DFT results

compound & symmetry & functional & formation energy [eV per atom] \\
\hline
Na2PbBr4 & Cmmm & r2SCAN+rVV10 & -1.46 \\
HgI3 & C2 & r2SCAN+rVV10 & -0.24 \\
monoclinic Ca2CoF6 & P2_1/c & r2SCAN+U & -3.55 \\
orthorhombic Rb2KPuO5 & Immm & r2SCAN & -2.24 \\
cubic Cr4Al13Ge4 & F-43m & r2SCAN & -0.05 \\
cubic Ba2NiAgZn6 & Fm-3m & r2SCAN & -0.14 \\
LaH(CN2) & P21/m & r2SCAN & -0.89 \\
monoclinic Hf2FeGe & P2_1/m & r2SCAN & -0.43 \\